First-principles data

Task: estimate the DFT (PBEsol) result for Na2CaGeCl6 in R3.
Answer: calculated band gap 3.94 eV